Computed values

[DFT (r2SCAN)] LiV2N3 in Cmcm: energy of formation = -1.13 eV per atom
[hybrid DFT (HSE06)] monoclinic Cu₂CdSiSe₃S in Cm: static permittivity = 9.5
[DFT (r2SCAN)] orthorhombic BaCu₂SnSe₄ in Ama2: density = 5.43 g/cm³, energy above competing phases = -1 meV/atom, cohesive energy = 3.78 eV/atom [expt.: density = 5.555 g/cm³ (orthorhombic, calculated from X-ray cell)]
[hybrid DFT (HSE06)] monoclinic CsAsCl₄ in P2₁: computed least direct gap = 3.72 eV, computed band gap with spin-orbit coupling = 3.69 eV
[r2SCAN, for the best-conducting or the mean polarisation] orthorhombic Ta₄GeC₂ in Cmcm (remark: above a zero of ε1 at 0.35 eV that is too damped to count): energy of the lowest plasmon for the best-conducting or the mean polarisation = 22.02 eV
[perturbation theory (r2SCAN)] orthorhombic ScGaS₃ in Cmc2₁: electronic permittivity, as AMSET was given it = 6.0
[DFT (r2SCAN)] rhombohedral CdCN₂ in R3̄m: lattice thermal conductivity in its best direction at 300 K by the Boltzmann equation in r2SCAN = 9.33 W/(m K)
[r2SCAN+rVV10] (1 1 0)-oriented monoclinic Ba₂Ag₂Sn surface in C2/c: surface energy = 0.73 J/m²
[HSE06+D3] chalcopyrite Ga₂SbAs: energy of formation = -0.29 eV per atom
[r2SCAN+rVV10] tetragonal SrCdBiH in P4/nmm: volume = 23.7 Å³ per atom
[DFT (r2SCAN)] hexagonal Sc₂Fe₃Al in P6₃/mmc: net moment = 0.00 μB per atom
[DFT (r2SCAN)] triclinic FeGa₂Al₆ in P1̄: bulk modulus = 82 GPa
[r2SCAN+rVV10] BaTe2O6 in Cmcm: density = 6.23 g/cm³, energy above competing phases = -24 meV/atom, cohesive energy = 4.46 eV/atom
[r2SCAN+rVV10] orthorhombic ScTeS in Cmcm: density = 4.54 g/cm³, energy above competing phases = 92 meV/atom, cohesive energy = 4.80 eV/atom, states at Fermi level = 0.26 per eV per atom
[DFT (r2SCAN)] monoclinic Ca₃Pt₇Si₄ in C2/m: energy of formation = -1.00 eV per atom
[hybrid DFT (HSE06)] triclinic Na₃MgHP₂O₈ in P1̄: computed least direct gap = 7.02 eV
[perturbation theory (r2SCAN)] orthorhombic BiInS₃ in Pnma, temperature: 600, bands: hse06, carriers: holes, doping: 19: electronic permittivity, as AMSET was given it = 8.8
[Meep, on r2SCAN] orthorhombic Y₅Pd₂In₄ in Pbam: contrast of the mask's dense lines = 93.1 %, mask's difference in best focus between two pitches = 12.3 nm
[hybrid DFT (HSE06)] ScInO3 in P63cm: volume = 12.6 Å³ per atom
[hybrid DFT (HSE06)] La4O4Se2S in Amm2: computed band gap = 2.53 eV
[PBE0] monoclinic Na₂TiNbSi₂O₈(PO₄) in Cc (remark: without LO-TO splitting): top optical phonon = 1216 cm⁻¹
[DFT (r2SCAN)] NaBaFe4As4 in Cmmm: largest atomic moment = 2.90 μB, magnetisation = 0.00 T, size of the spin polarisation at Fermi level = 0.00 %, lead of parallel spins over the best other order = -250 meV per magnetic atom
[DFT (r2SCAN)] Rh4ZnSi2 in P4/mmm, (113) surface: surface energy = 2.06 J/m²
[DFT (r2SCAN)] monoclinic Al₄GeO₈ in C2/m: density = 3.99 g/cm³, energy above competing phases = 13 meV/atom, cohesive energy = 6.10 eV/atom [expt.: Al4GeO8 (phase not stated): density = 3.63 g/cm³]